Calculated properties

According to DFT-PBEsol, a Pt monomer on Rh(111) has a d(ad–Rh), shortest, most stable site of 2.53 Å, a Δz from the clean surface's topmost atom, at the most stable binding site of 2.01 Å, a Bader charge at the most stable site of -0.21 e, an unsigned Hirshfeld spin moment of the adatom in its ground-state adsorption site of 0.00 μ_B and a hcp versus fcc hollow energy difference, hcp minus fcc of 0.056 eV.